First-principles data

- the gas-phase reaction CBr2 → CBr + Br: a collision-limit estimate on ωB97M-V//PBE0-D3(BJ) (remark: not checked against measurements) log10 of an upper bound on the high-pressure rate constant in s⁻¹ at 200 °C -12.0, log10 of an upper bound on the high-pressure rate constant in s⁻¹ at 300 °C -7.1, log10 of an upper bound on the high-pressure rate constant in s⁻¹ at 400 °C -3.7
- first transition state in the aqueous cleavage of the Si-O bond of Si(CH3)3-OSiH3 (a cluster model of a low-k organosilicate) by H2O2 (keeping its O-O bond), 3 further explicit waters, etchant at 1 mol/L, associative path; at this point: Si-O forms and 2 H transfers: ωB97M-V/SMD//B3LYP-D4 Wiberg bond index of the Si–O bond to the leaving group 0.45, intrinsic atomic orbital partial charge on the central silicon atom 1.50 e, leaving O atom charge (IAO) -1.01 e, bond order (Wiberg) of the nascent Si–O bond 0.37
- the reaction cyclo[CH2CH2CH2CHCH]* → cyclo[CH2CH2CHCHCH]* + H* on Al/Rh-terminated RhAl(110): r2SCAN+rVV10//rev-vdW-DF2 (remark: not checked against measurements) reaction energy with each species adsorbed separately 0.11 eV
- α-cristobalite SiO2(101) with 4.9 Si-H per nm², recoil ejection of SiH from the surface, COM kick to SiH along the outward normal, 3 Si-O bonds to slab, group's Si at depth 1.35 Å from topmost atom, A_cell = 1.63 nm², T = 0 K: RPBE on r2SCAN geometries (remark: not checked against measurements) energy cost of removing a neutral SiH group with both fragment and surface held rigid 15.01 eV
- hydroxylated monoclinic ZrO2(-111), with 4.5 bridging OH per nm², reaction O-H* + Hf(NMe2)4 → O-Hf(NMe2)3* + HNMe2 (first ligand exchange), 1.33 nm² cell: transition-state theory on ωB97M-V//r2SCAN+rVV10 (remark: r2SCAN+rVV10 missed its lab check on barriers) log10 of the rate constant in s⁻¹ from the adsorbed state at 100 °C 9.1, log10 of the rate constant in s⁻¹ from the adsorbed state at 200 °C 10.0, log10 of the rate constant in s⁻¹ from the adsorbed state at 300 °C 10.5, log10 of the rate constant in s⁻¹ from the adsorbed state at 400 °C 10.9
- w-aluminum nitride, carbon interstitial, charge +3, spin 1/2, about C3v symmetry, nucleus: Al with 4 N at 1.81 to 1.94 Å and 1 C at 2.24 Å, 2.24 Å from the atom with the most spin, mean of 3 alike: HSE06 (remark: this charge is never the stable one; a lower, rearranged state exists) integrated spin magnetization in the atom's Voronoi volume 0.006 electrons, PAW-sphere p spin population of the atom -0.002 electrons, d-orbital spin population in the atom's PAW sphere 0.003 electrons
- clean a-InGaZnO₄ slab, surface Zn atom (bonded to 3 O, and to S of the adsorbate; 1.5 Å below the adsorbate-free surface's top heavy atom; one of 2 alike) beside reacted EtSH (split into C2H5S (on Zn) and H (on O)), 0.86 nm⁻² coverage: HSE06 ΔSCF on r2SCAN+rVV10 geometries (remark: its lab check passed, but had no case like this; one small patch, and a learned potential made the glass; its calibration, in a metal, may not carry over; other products may be lower) BE(Zn 2p3/2) relative to E_vac of the surface prior to adsorption (single-line experimental calibration) 1027.40 eV
- Pca2₁ HfO₂ with 6.25% Ti on the cation sites, (111) film, εxx = εyy = +1%, single SQS cell (Hf₃₀Ti₂O₆₄): r2SCAN+rVV10 Z*(Ti), mean 5.23 e, Z*(Hf), mean 5.23 e, Z*(O), mean -2.61 e
- SiH₂CH₃* → SiHCH₃* + H* on the Sc/Si-terminated ScSi(010) surface (lattice constants c < a < b): RPBE//rev-vdW-DF2 (remark: the program warned about an electronic state) activation energy (Ea) relative to the adsorbed reactant state 0.43 eV
- the reaction CH3C(CH)C(CH2)CH3* → CH3C(CH)C(CH)CH3* + H* on Ru(10-11): harmonic transition-state theory on optB88-vdW//rev-vdW-DF2 (remark: the same calculation in rev-vdW-DF2 missed its lab check on barriers) log10(k1/s⁻¹), forward step, T = 200 °C 10.3, log10(k1/s⁻¹), forward step, T = 300 °C 10.8, log10(k1/s⁻¹), forward step, T = 400 °C 11.1, log10 of the reverse rate constant in s⁻¹ at 300 °C, per site at unit coverages 5.6
- a free-standing (0001) film of 6 cation layers cut from α (corundum, R-3c) Ga2O3, indexed on a 5.0 × 5.0 × 13.4 Å cell, bare: PBEsol on r2SCAN+rVV10 geometries (remark: not checked against measurements) surface energy per unit area (mean of both faces) 1.11 J m-2, energy relative to the bulk β (C2/m) phase 273.6 meV per cation, energy of the crystal that it was cut from relative to the bulk β (C2/m) phase 24.7 meV per cation, abs. face-to-face vacuum-level offset 0.01 eV
- HCl precursor or reactant on a fluorinated monoclinic HfO₂(1̄11) surface with 18.3 fluorine atoms per nm², intact molecule, surface coverage 0.76 nm^-2: r2SCAN+rVV10 (remark: not checked against measurements; the surface is metastable, as it has a lower form; a bond of the surface opens) adsorbate binding energy Eb (more negative = stronger binding) -0.40 eV
- graphite(0001), one impact of a neutral 56 eV Ar atom, incident along the normal, on a line that passes 0.70 Å from C at the top and 0.72 Å from C at the top, slab at 0 K, depths below the host's highest atom, negative above it: r2SCAN molecular dynamics (remark: one trajectory, not a mean) distance from the projectile to the nearest atom at 0.8 fs 3.39 Å, distance from the projectile to the nearest atom at 4.7 fs 2.76 Å, distance from the projectile to the nearest atom at 8.7 fs 2.15 Å, distance from the projectile to the nearest atom at 13 fs 1.62 Å, distance from the projectile to the nearest atom at 17 fs 1.39 Å, distance from the projectile to the nearest atom at 18.2 fs 1.39 Å
- BCl3 adsorbed on bare TiN(100), coverage 0.86 per nm², intact: r2SCAN+rVV10 (remark: this method missed its lab check) adsorbate binding energy Eb (more negative = stronger binding) -2.43 eV
- gas-phase reaction InMe2(NEt2) → InHMe2 + EtN=CHMe: ωB97M(2)//PBE0-D3(BJ) (remark: not checked against measurements) enthalpy of activation, ΔH‡, at T = 298 K for one step 124.6 kJ/mol
- the Σ43 (335)[1-10] symmetric tilt grain boundary in fcc Rh: PBEsol + Landauer transport (remark: the same calculation in r2SCAN missed its lab check; a lower structure may exist) resistance–area product (RA) 0.424 fΩ m², mean reflection coefficient for electrons 48.9 %, area-normalized Landauer conductance 1.155 ×10¹⁵ S/m²
- Ge(100)-(2×1), with one H on each dimer atom, etch step (*Ge)2(*GeH)GeH + HF(g) + H2O(g) → (*Ge)2GeHF + *GeH2 + H2O(g) (HF breaking the Ge-Ge dimer bond, with H2O as the proton's relay), 1.28 nm² cell: HSE06-D3(BJ)//r2SCAN+rVV10 (remark: r2SCAN+rVV10 missed its lab check on barriers) ΔE‡ relative to the adsorbed reactants 1.58 eV, ΔETS vs. isolated reactants 0.86 eV, reverse barrier height measured from the adsorbed product state 1.40 eV
- Σ33(225) STGB with tilt axis [11̄0] in face-centred cubic Ag: PBEsol (remark: the same calculation in r2SCAN missed its lab check; a lower structure may exist; may depend on the cell's size) grain boundary energy 0.462 J m-2
- clean Si0.5Ge0.5(001)-2×1, strained to the lattice of Si (−2.0%), reaction B (adatom) + Si (top layer) → B (top layer) + Si (adatom) (an adatom's exchange into the top layer), 2.36 nm² cell: HSE06-D3(BJ)//r2SCAN+rVV10 (remark: not checked against measurements; its electronic state is in doubt; one random arrangement of the alloy) E_act 0.79 eV, reverse activation energy 1.18 eV
- isolated Al₂O₃(001) slab of 6 cation layers built from the θ phase (C2/m), indexed on a 11.8 × 2.9 × 5.6 Å cell, 2×1 cell, with 2 × (O replaced by NH) on each face per 34 Å² cell: LDA on r2SCAN+rVV10 geometries (remark: not checked against measurements; sensitive to the arrangement of H) abs. face-to-face vacuum-level offset 0.00 eV
- clean (110) facet of Mo, reaction Mo(NtBu)2(NMe2)2 → Mo(NtBu)(NMe2)2* + NtBu* (Mo(NtBu)2(NMe2)2 = bis(tert-butylimido)bis(dimethylamido)molybdenum) at a full inhibitor layer of butanal (bound by butanal → C4H7O* + ½ H2; 5.9 per nm²), 1.54 nm² periodic slab, gas held at 10 Pa: transition-state theory on r2SCAN+rVV10 (remark: not checked against measurements; a structure isn't fully relaxed; a surface atom is drawn up, over an unknown barrier; from a constrained structure, not a true saddle; its electronic state is in doubt; the final products' energy is unknown; the inhibitors move aside, over an unknown barrier; with estimated vibrations) log10 of the net turnover frequency in s⁻¹ at 150 °C, neglecting competing reactions -70.6, log10 of the net turnover frequency in s⁻¹ at 250 °C, neglecting competing reactions -58.3, log10 of the net turnover frequency in s⁻¹ at 350 °C, neglecting competing reactions -50.0
- hexagonal lanthanum oxide [P3̄m1], missing oxygen atom, O site, CN = 6 (La), d_avg = 2.73 Å, M = 0 μB (q = +2), 1 μB (q = +1), metastable at q = +2: HSE06 (2+/+) CTL above the VBM 3.07 eV, (2+/+) CTL below the CBM 2.17 eV
- tetragonal HfO₂ in P42/nmc with Al at 6.25% and Ce at 3.12% of the cation sites and O vacancies at 1.56% of the O sites for charge neutrality, stress-free, Hf₂₉Al₂CeO₆₃ SQS supercell, one configuration: r2SCAN+rVV10 (remark: the tetragonal cell is distorted, and is tetragonal only on average) average Bader charge of Al 2.58 e, average Bader charge of Hf 2.73 e, average Bader charge of Ce 2.42 e, average Bader charge of O -1.38 e
- diamond cubic silicon, substitutional carbon impurity adjacent to the carbon interstitial, charge -1, spin 1/2, about C2v symmetry, nucleus: Si with 4 Si at 2.35 to 2.36 Å, 9.24 Å from the atom with the most spin, mean of 4 alike: PBEsol on HSE06 geometries (remark: rough, as it's sensitive to the k-mesh; the isotropic part lacks core polarization) ²⁹Si isotropic hyperfine coupling constant -6.57 MHz, ²⁹Si dipolar hyperfine coupling T (A∥ = a_iso + 2T) -0.13 MHz
- Al on Sn's site in free-standing monolayer 1T-SnS2: r2SCAN+rVV10 (remark: one charge is never the lowest in HSE06 (negative U); such values missed their lab check) (+/0) CTL above the VBM 0.77 eV, (+/0) CTL below the CBM 1.18 eV, Fermi-level position of the +1/0 charge-state transition, with the vacuum level as zero -6.34 eV, (0/-) CTL above the VBM 0.45 eV, (0/-) CTL below the CBM 1.51 eV, Fermi-level position of the 0/-1 charge-state transition, with the vacuum level as zero -6.67 eV
- bare W(110), reaction Si(nBu)(OH)3 → C4H11O3Si* + H* (by O-H scission; Si(nBu)(OH)3 = butyltrihydroxysilane), 1.13 nm² cell, gas at 10 Pa: transition-state theory on r2SCAN+rVV10 (remark: this method missed its lab check on sticking probabilities; with estimated vibrations) log10 kr (reverse reaction, kr in s⁻¹) at 250 °C -5.2, log10 of the probability of reaction per gas-surface collision at 250 °C 0.0
- clean (101) facet of anatase-phase TiO₂, ordered monolayer of the sulfonic acid C18H38O3S (R-SO3H → RSO3* + H*, R = octadecyl, H* on a surface anion), 5.17 molecules/nm², 2 per cell: rev-vdW-DF2 gauche defect count of the molecular tails 0 per cell, average number of molecule–surface bonds 1 per molecule, mean molecule–substrate oxygen–titanium bond distance 1.98 Å
- β-Si₃N₄(0001) surface with 6.0 NH₂ and 6.0 NH groups per nm², C atom (in C4H11NSi; bonded to 2 H, N and C) of the adsorbed product of the step N-SiH2(NEt2)* + H → N-SiH2(NEtCHMe)* + H2 (earlier: SiH2(NEt2)2 binds at N-H and loses NEt2 as HNEt2), 0.67 nm⁻² coverage: HSE06 ΔSCF on r2SCAN+rVV10 geometries (remark: its lab check passed, but had no case like this; the product may have lower forms) BE(C 1s) relative to E_vac of the surface prior to adsorption (single-line experimental calibration) 290.09 eV
- AbA/CaC/AbA/BcB-stacked 4-layer WSe₂, stacking written from the bottom layer up, anion sites capitalized: rev-vdW-DF2 (remark: not checked against measurements) van der Waals gap between the facing atomic planes of layers 1 and 2 from the bottom 3.184 Å, van der Waals gap between the facing atomic planes of layers 2 and 3 from the bottom 3.184 Å, van der Waals gap between the facing atomic planes of layers 3 and 4 from the bottom 3.183 Å
- B1 magnesium oxide, carbon-on-magnesium substitution, q = -2, spin moment 2 μB, C relaxed off-site into an interstitial-vacancy-like configuration, defect density 1e20 cm⁻³, without phonon-carrier scattering: HSE06 (partly with r2SCAN force constants) + T-matrix and Boltzmann transport (remark: the same calculation in r2SCAN missed its lab check on dopants that give free carriers; the defect's scattering is probably a little low; leaves out scattering by the defect's spin or reorientation) 200 K lattice thermal conductivity 43.5 W m⁻¹ K⁻¹, 400 K lattice thermal conductivity 26.5 W m⁻¹ K⁻¹, 600 K lattice thermal conductivity 18.7 W m⁻¹ K⁻¹
- Cl-substituted bixbyite Y₂O₃(111) (initially bare, 4.6 O nm⁻² replaced, 2 Cl for each), 1.94 nm² surface cell: r2SCAN+rVV10 (remark: a rebuilt layer, which a real surface needn't reach) number of broken back bonds per cell 6
- F₂ adsorbed on the bare (111) facet of Cu, coverage 1.14 per nm², reacted: split into 2 × F (on Cu), 1 F-F bond opened: RPBE length of the shortest adsorbate-to-surface F-Cu bond 2.05 Å